r²SCAN, of the electrons alone, at long wavelengths gives Ba3ZnO4 (space group R3m, rhombohedral) a refractive index n of 1.938 and a birefringence Δn of 0.049.
r²SCAN, of the electrons alone, at long wavelengths predicts that PdAsP (space group C2, monoclinic) has a refractive index n of 4.533 and a birefringence Δn of 0.458.
r²SCAN, of the electrons alone, at long wavelengths predicts that tetragonal perovskite RbCdF3 has a refractive index n of 1.520 and a birefringence Δn of 0.003.
r²SCAN, of the electrons alone, at long wavelengths gives SrPb2F6 (space group I4/mmm) a refractive index n of 1.681 and a birefringence Δn of 0.024.
r²SCAN, of the electrons alone, at long wavelengths predicts that CaSO4 (space group I41/amd, tetragonal) has a refractive index n of 1.623 and a birefringence Δn of 0.080. In experiments on CaSO4 (anhydrite, Cmcm), the refractive index is 1.58 (at 589 nm, single listed index) and the size of the birefringence is 0.044 (at 589 nm, gamma minus alpha).
r²SCAN, of the electrons alone, at long wavelengths gives MgBe2As2 (space group P-3m1, trigonal) a refractive index n of 3.060 and a birefringence Δn of 0.016.
r²SCAN, of the electrons alone, at long wavelengths predicts that BeThB2O6 (space group Pca21, orthorhombic) has a refractive index n of 1.989 and a birefringence Δn of 0.037.
r²SCAN, of the electrons alone, at long wavelengths gives RbLiSiO3 (space group Cc) a refractive index n of 1.598 and a birefringence Δn of 0.029.
r²SCAN, of the electrons alone, at long wavelengths predicts that Cs4Na3Ac7O14 (space group P3m1) has a refractive index n of 1.884 and a birefringence Δn of 0.137.
r²SCAN, of the electrons alone, at long wavelengths predicts that TiOF2 (space group Pm) has a refractive index n of 1.851 and a birefringence Δn of 0.466.
r²SCAN, of the electrons alone gives KMgScTe3 (space group Cmcm, orthorhombic) a refractive index n of 2.529 and a birefringence Δn of 0.501.
r²SCAN, of the electrons alone, at long wavelengths predicts that TlI-type AgCl (space group Cmcm) has a refractive index n of 2.205 and a birefringence Δn of 0.137. In the lab, AgCl (Fm-3m) shows a refractive index of 2 (infrared).
r²SCAN, of the electrons alone, at long wavelengths gives TlHCO2 (space group C2/c, monoclinic) a refractive index n of 1.760 and a birefringence Δn of 0.197.
r²SCAN, of the electrons alone gives LiLuO2 (space group I41/amd, tetragonal) a refractive index n of 1.911 and a birefringence Δn of 0.014.
r²SCAN, of the electrons alone, at long wavelengths gives LiCa2AsO (space group Ima2, orthorhombic) a refractive index n of 2.571 and a birefringence Δn of 0.090.
r²SCAN, of the electrons alone, at long wavelengths gives Ca2MgN2 (space group Cmc21) a refractive index n of 2.367 and a birefringence Δn of 0.087.
r²SCAN, of the electrons alone, at long wavelengths predicts that KLiO (space group P63/mmc, hexagonal) has a refractive index n of 1.705 and a birefringence Δn of 0.151.
r²SCAN, of the electrons alone, at long wavelengths gives CsGaO2 (space group I-42d, tetragonal) a refractive index n of 1.824 and a birefringence Δn of 0.018.
PBEsol, of the electrons alone, at long wavelengths predicts that Sc2WO6 (space group P212121, orthorhombic) has a refractive index n of 2.333 and a birefringence Δn of 0.051.
PBEsol, of the electrons alone, at long wavelengths predicts that ZrVO3(PO4) (space group P-3, trigonal) has a refractive index n of 1.837 and a birefringence Δn of 0.005.
r²SCAN, of the electrons alone, at long wavelengths predicts that BaTa2O6 (space group P4/mmm) has a refractive index n of 2.218 and a birefringence Δn of 0.030.
PBEsol, of the electrons alone predicts that Rb2AgRhI6 (space group P-3m1, trigonal) has a refractive index n of 2.256 and a birefringence Δn of 0.066.
r²SCAN, of the electrons alone, at long wavelengths predicts that Na2Nb2Si3O12 (space group P213, cubic) has a refractive index n of 1.811 and a birefringence Δn of 0.000.
r²SCAN, of the electrons alone, at long wavelengths predicts that Na2ZnGeS4 (space group Pc, monoclinic) has a refractive index n of 2.064 and a birefringence Δn of 0.005.
r²SCAN, of the electrons alone, at long wavelengths gives CrO3 (space group Ama2, orthorhombic) a refractive index n of 1.934 and a birefringence Δn of 0.471. In the lab, CrO3 (Ama2) shows a refractive index of 1.722 (film, at 248 nm).
r²SCAN, of the electrons alone, at long wavelengths gives BaSr2Ti2O7 (space group I4/mmm, tetragonal) a refractive index n of 2.239 and a birefringence Δn of 0.057.
r²SCAN, of the electrons alone, at long wavelengths gives orthorhombic BiTaO4 a refractive index n of 2.314 and a birefringence Δn of 0.063.
r²SCAN, of the electrons alone, at long wavelengths gives RbB3O5 (space group I-4, tetragonal) a refractive index n of 1.565 and a birefringence Δn of 0.059.
r²SCAN, of the electrons alone, at long wavelengths predicts that NaCoC4O4 (space group P-43m, cubic) has a refractive index n of 1.479 and a birefringence Δn of 0.000.
r²SCAN, of the electrons alone, at long wavelengths gives Sr6MgH12Br2 (space group P-3, trigonal) a refractive index n of 1.968 and a birefringence Δn of 0.023.
r²SCAN, of the electrons alone, at long wavelengths gives K2ZnF4 (space group I4/mmm, tetragonal) a refractive index n of 1.449 and a birefringence Δn of 0.008.
r²SCAN, of the electrons alone predicts that LiBe2GaS4 (space group I-42m, tetragonal) has a refractive index n of 2.212 and a birefringence Δn of 0.047.